At the GGA-PBE level, Fe4Co3Pt [P4/mmm] (-2% biaxial strain in the (100) plane) shows a density of states within about 0.2 eV of the Fermi level of 0.960 states/eV per atom, a spin polarisation near the Fermi level of -69.79 %, a largest spin moment on one atom of 2.818 μB, an energy relative to the unstrained cell of 2.811 meV/atom and a mean in-plane stress, positive in tension of -1.583 GPa.